## YMn3Al4O12 (Im-3)
HSE results
calculated direct band gap: 4.41 eV

## HAsO3 (metaarsenic acid) (P2_1/c)
HSE results
calculated energy band gap: 5.76 eV

## delafossite silver cobalt oxide (R-3m)
r²SCAN+U results
calculated energy band gap: 1.71 eV

## Ni2Fr3F7 (I4/mmm)
r²SCAN+U shifted to the HSE06 gap results
threshold energy for direct absorption of 1 per micrometer: 6.31 eV
calculated optical absorption onset relative to Eg: 0.41 eV
threshold energy for direct absorption of 10 per micrometer: 6.45 eV
direct optical absorption coefficient α at λ = 589 nm: 0.00 per μm
ideal solar cell efficiency for a 0.5 μm thick absorber with direct absorption only: 0.0 %

## Ga3RhNi2Ti3 (P-62m)
r²SCAN results
ε1 at 633 nm: 11
absorptive part ε2 of the complex permittivity for 633 nm light: 31

## Ba5As2PO (Cmc2_1)
HSE results
maximum absolute local magnetic moment on P (atomic-sphere integration): 0.28 μ_B
maximum absolute local magnetic moment on As (atomic-sphere integration): 0.23 μ_B

## Bi2RhHf6 (P-62m)
r²SCAN results
ρλ along the worst axis: 60.6 ×10⁻¹⁶ Ω m²

## RaMn3(PO4)3 (Imma)
r²SCAN+U results
μ0M: 0.65 T